First-principles data

## CrPt$_{3}$ (0001) surface (P6$_{3}$/mmc, #194), 6.7 Å film
r2SCAN results
average nearest-neighbor distance: 2.725 Å
separation of the film's two opposite outermost atomic planes: 4.627 Å
minimum nearest-neighbour distance: 2.704 Å

## ScPdGa (10$\bar{1}$0) surface (P$\bar{6}$2m, #189), 18.9 Å film
WC results
workfunction: 3.5 eV

## K$_{2}$AgVS$_{4}$ (010) surface (Fddd, #70), 16.1 Å film
LDA results
ionisation energy: 4.9 eV

## Sc14HfTi (Amm2), neutral Sc vacancy (site 7 of 7), 32-atom cell
r2SCAN results
average outward displacement of the defect's nearest neighbors: 0.004 Å
largest host-atom relaxation distance: 0.206 Å

## ZrCuGa (11$\bar{2}$0) surface (P$\bar{6}$m2, #187), 8.3 Å film
r²SCAN+D3(BJ)-ATM results
remark: doubtful: the cells may differ in a second way, such as a distortion that only some of them made, so their differences needn't come from the stated change
D(E) averaged from about 0.2 eV below to about 0.2 eV above E$_{F}$: 0.789 states/eV per atom

## Hf2Ni3 (Cmce)
HSE06 results
D(E) averaged from about 0.4 eV below to about 0.4 eV above E$_{F}$: 0.666 states/eV per atom

## TaRhCoZn (F$\bar{4}$3m, #216)
TM results
D(E) averaged from about 0.2 eV below to about 0.2 eV above E$_{F}$: 0.401 states/eV per atom
average electron speed at the Fermi level: 2.894 10⁵ m/s
spin polarization P close to the Fermi level: 91.63 %
largest local magnetic moment (spin contribution): 0.952 μ_B

## BaAg$_{2}$Al (P6$_{3}$/mmc, #194), Au at the Ag position, 1 in 16
r²SCAN+SOC results
D(E) averaged from about 0.4 eV below to about 0.4 eV above E$_{F}$: 0.509 states/eV per atom

## Mn6CN2 (P-31m), neutral Mn vacancy, 27-atom cell
r2SCAN results
average outward displacement of the defect's nearest neighbors: 0.055 Å
largest host-atom relaxation distance: 0.099 Å

## BaMnP$_{2}$Se$_{8}$ (10$\bar{1}$0) surface (P$\bar{3}$, #147), 10.5 Å film
HISS results
ionisation energy: 6.4 eV

## La$_{4}$H$_{11}$F (Cm, #8)
HSE06 results
computed energy gap: 1.8 eV

## Zn$_{2}$NBr (100) surface (Pna2$_{1}$, #33), 6.2 Å film
SOGGA results
ionisation energy: 5.6 eV

## C15 NbCo$_{2}$ (Fd$\bar{3}$m, #227), Cr at the Co position, 1 in 16
r2SCAN results
ΔE$_{sub}$: 0.1 eV

## Ti5NbTa2C6 (Amm2)
MS0 results
remark: doubtful: it includes the strain energy of another functional's geometry
enthalpy of mixing ΔH$_{mix}$ from the Cmcm end members Ti$_{3}$TaC$_{3}$ and Nb$_{3}$TaC$_{3}$: -17.21 meV per atom

## NbCu2 (P63/mmc), (10-10) surface, 4.2 Å film
PBEsol results
D(E) averaged from about 0.2 eV below to about 0.2 eV above E$_{F}$: 0.768 states/eV per atom

## HfTi$_{2}$Te$_{6}$, Bi at the Ti position in a sheet, 1 in 8
MACE-MPA-0 (machine-learned potential) results
ΔE$_{sub}$: 2.3 eV

## RuH (Fm-3m), (110) surface, 11.2 Å film
r2SCAN results
separation of the film's two opposite outermost atomic planes: 9.858 Å
minimum nearest-neighbour distance: 1.894 Å

## ruthenium diboride (Pmmn, #59)
GAM results
D(E) averaged from about 0.4 eV below to about 0.4 eV above E$_{F}$: 0.298 states/eV per atom

## Ni$_{4}$ZnAl (100) surface (C2/m, #12), 3.8 Å film
r2SCAN results
γ$_{surf}$: 2.4 J m-2

## Sr2Cu3Al6 (P-62m), (10-10) surface, 6.7 Å film
PBEsol results
workfunction: 3.3 eV

## Sr$_{4}$Mg$_{3}$Zn$_{2}$ (110) surface (C2/m, #12), 4.3 Å film
r2SCAN results
average nearest-neighbor distance: 2.896 Å
separation of the film's two opposite outermost atomic planes: 3.219 Å
minimum nearest-neighbour distance: 2.680 Å

## Cs$_{2}$KRhF$_{6}$ (Fm$\bar{3}$m, #225), Ba at the K position, 1 in 4
r2SCAN results
total magnetic moment per cell: 1 μ_B
largest local magnetic moment (spin contribution): 0.266 μ_B

## Ag$_{4}$TeO$_{4}$S (P2$_{1}$3, #198), Sn at the S position, 1 in 4
LDA results
computed largest energy gap near the Fermi level: 0.390 eV
computed energy gap between occupied and unoccupied states: 0.000 eV

## Na$_{2}$HgBr$_{4}$ (Cmmm, #65), neutral Na-site vacancy, 28-atom cell
r2SCAN results
average outward displacement of the defect's nearest neighbors: 0.031 Å
largest host-atom relaxation distance: 0.116 Å

## ScCoZn (P31m, #157), neutral H interstitial, 27-atom cell
HSE06 results
D(E) averaged from about 0.4 eV below to about 0.4 eV above E$_{F}$: 0.532 states/eV per atom

## TaCr2 (I41/amd)
PBEsol results
D(E) averaged from about 0.4 eV below to about 0.4 eV above E$_{F}$: 1.055 states/eV per atom

## dicalcium stannate (Pbam, #55), As at the O position (4-fold site), 1 in 16
AM05 results
total magnetic moment per cell: 1 μ_B
largest local magnetic moment (spin contribution): 0.638 μ_B

## MgLa$_{12}$Al$_{3}$ (P4/mmm, #123), neutral Mg antisite on the La site (site 1 of 5), 32-atom cell, from the pure elements
r2SCAN results
defect formation energy: -0.2 eV

## Cs7NaTe8 (Cm)
PBEsol results
reciprocal of the direction-averaged inverse hole effective mass: 0.574 m_0
enthalpy of mixing ΔH$_{mix}$ from the Pbam end members NaTe and CsTe: 17.27 meV per atom

## CoNi$_{3}$Al$_{4}$ (Pmmm, #47), Au at the Ni position (site 2 of 2), 1 in 12
TM results
remark: doubtful: the cells may be in different spin or electronic states, so their differences needn't come from the stated change
D(E) averaged from about 0.4 eV below to about 0.4 eV above E$_{F}$: 0.483 states/eV per atom
total magnetic moment per cell: 1.725 μ_B

## SrTcO$_{3}$ (100) surface (C2/m, #12), 6.1 Å film
HSE06 results
computed energy gap: 1.9 eV

## HfSn$_{3}$S$_{6}$Se$_{2}$ (C2/m, #12), P at the S position (next to 3 Sn), 1 in 12
PBEsol results
remark: doubtful
total magnetic moment per cell: 0.146 μ_B
largest local magnetic moment (spin contribution): 0.043 μ_B